First-principles data

Formula; Space group; Case; Method; Remark; Mo defect site moment along the supercell's total magnetic moment [Bohr magnetons]
MoSi₂ (molybdenum disilicide); #139; point defect Mo_Si; RPBE; it's magnetic in only some functionals; 0.53